crystal; symmetry; case; theory; computed band gap [eV]
tetragonal SmSnO; P4/nmm, tetragonal; in the unit cell of LuSnO; hybrid DFT (HSE06); 0.00